| Compound | System | Functional | Remark | Result |
|---|---|---|---|---|
| N_O in low-density a-InGaZnO$_4$ (5.24 g/cm³) | O site originally coordinated by two Ga (1.86, 1.88 Å) and one Zn (2.04 Å), Fermi level at the CBM, referenced to ½N$_2$ and ½O$_2$ | HISS | a learned potential made the glass; not checked against measurements, and a related check on crystals missed; a single hole may be bound too weakly; one site in one model | defect formation energy, q = 0 4.42 eV |
| CCHCH(O)CHCC/Ru(10$\bar{1}$1) | - | r²SCAN+rVV10//rev-vdW-DF2 | the same calculation in rev-vdW-DF2 missed its lab check | formation energy referenced to gas-phase CH$_4$, H$_2$O and H$_2$ 6.12 eV |
| self-trapped holes (a peroxide at charge +2) in amorphous In-Ga oxide (In:Ga = 2:1) | on atoms within a few Å of an O site at the top of the valence band, originally bonded to Ga at 1.88 Å, In at 2.09 Å, In at 2.55 Å, Fermi level at the conduction band minimum, against the perfect film | DD-PBE0 | a learned potential made the glass; not checked against measurements, and a related check on crystals missed; a single hole may be bound too weakly; one site in one model | defect formation energy, q = +1 1.85 eV |
| TaCp(CO) adsorbed on N-terminated ε-TaN(10-11) | - | r²SCAN+rVV10//rev-vdW-DF2 | the same calculation in rev-vdW-DF2 missed its lab check | ΔE$_{form}$ (ref. Ta(s), CH$_4$(g), H$_2$O(g), H$_2$(g)) 4.29 eV |